Simulation summary

tetragonal V3B2 (P4/mbm, #127), (101) facet, 7.9 Å thin film by DFT-HSE06 -> DOS near EF (about ±0.2 eV) 0.325 states/eV per atom
triclinic NbMo3Se6Te2 (P1, #1), P_{Se} defect (site 1 of 6), 1/12 substitution by PET-MAD-S 1.6 (machine-learned potential) (remark: doubtful: it includes the strain energy of another functional's geometry) -> substitution energy E_sub 0.96 eV
orthorhombic HfTi3N (Amm2, #38) by DFT-HSE06 -> calculated band-gap energy 0.00 eV
MgRh2Si (Fm-3m), neutral Mg vacancy, 32-atom cell by AM05 -> DOS near EF (about ±0.4 eV) 0.252 states/eV per atom
triclinic Y3MnAlPS6 (P1, #1), long dopant–dopant distance by evGW0@r²SCAN (remark: not the ground state) -> calculated largest gap near EF 1.012 eV, calculated ε(lowest unoccupied) − ε(highest occupied) 1.012 eV
cubic Ca2PdAu (Fm-3m, #225), (110) facet, 5.0 Å thin film by r²SCAN+SOC -> surface formation energy 0.68 J m⁻²
B2 ScIr (Pm-3m), (110) surface, 13.5 Å film by PET-OMAD-S (machine-learned potential) -> surface formation energy 1.99 J m⁻²
SnGe11 (C2), B substituting for Ge (site 4 of 6), 1 in 22 by DFT-HSE06 -> calculated largest gap near EF 0.545 eV, calculated ε(lowest unoccupied) − ε(highest occupied) 0.000 eV